{"formula": "ErZrCo2", "sg": "Fm-3m", "case": "(110) biaxial strain, ε = -1.5%", "xc": "r2SCAN", "net moment [μB per atom]": 1.06}